{"formula": "CuSbTe", "sg": "Pnma, #62", "xc": "r2SCAN meta-GGA", "density [g/cm³]": 6.08, "energy above competing phases [meV/atom]": -9, "cohesive energy [eV/atom]": 2.98, "states at Fermi level [per eV per atom]": 0.03}
{"formula": "In2SrSe4", "sg": "Pnma, #62", "xc": "r²SCAN+rVV10", "net moment [μB/atom]": 0.00}